Calculated properties

When As2GeSe4 [R-3m] is calculated with r²SCAN+rVV10, the shear modulus is 29 GPa and the Young's modulus is 72 GPa.
When GeO16Zr7 [P1] is calculated with r2SCAN, the shear modulus is 79 GPa and the Young's modulus is 208 GPa.